Computed values

ordered Sn0.125Si0.875 [P-43m], neutral Si monovacancy (V_Si) (next to 3 Si and 1 Sn), supercell of 32 atoms, under silicon-rich conditions by DFT (LDA) -> defect formation enthalpy ΔHf 2.5 eV
HfZr3O8 [Pmm2], neutral O vacancy (site 2 of 6), 24-atom cell, from the pure elements by DFT-PBEsol -> defect formation enthalpy ΔHf 6.1 eV
TiSnS4 [I-4], neutral Ti on the Sn site (Ti_Sn), 30-atom simulation cell, with respect to the elemental phases by DFT (LDA) -> defect formation enthalpy ΔHf -2.3 eV
BiSb3Te6, neutral Sb monovacancy (V_Sb) (site 2 of 3) in a sheet, 20-atom simulation cell, with respect to the elemental phases by AM05 (remark: doubtful: it includes the strain energy of another functional's geometry) -> defect formation enthalpy ΔHf 2.2 eV